Computed values

[r2SCAN+U] Ag3CoBr2Cl6 (P-1): μ_Co = 2.66 μB, μ_Br = 0.04 μB
[r²SCAN] Y2FeNi9 (Cmmm): μ_Y = -0.11 μB, μ_Fe = 2.98 μB
[r²SCAN] Ta2MoCo (Fm-3m): μ_Ta = -0.04 μB, μ_Mo = -0.03 μB, μ_Co = 1.40 μB
[r2SCAN+U] Cs2RbVOF5 (I4mm): μ_V = 0.75 μB, μ_O = -0.11 μB
[r2SCAN+rVV10] FrEuSiS4 (P212121): μ_Eu = 6.34 μB
[r²SCAN] YAm4N5 (I4/m): μ_Y = 0.07 μB, μ_Am = 5.56 μB
[r²SCAN] NpTa4O12 (I4/mmm): μ_Np = 2.70 μB
[r2SCAN+rVV10] Rb3YNp2Se6 (C2/m): μ_Np = 3.75 μB
[r²SCAN] MnPd6Au2 (C2/m): μ_Mn = 4.24 μB, μ_Au = 0.04 μB
[r²SCAN] FeCo6Ga3 (P21/m): μ_Fe = 3.04 μB
[r²SCAN] Sc5IrPt4 (P4/mmm): μ_Ir = 0.15 μB
[r2SCAN+U] CuNiAuO4 (Imma): μ_Cu = -0.05 μB, μ_Ni = 1.64 μB, μ_Au = 0.05 μB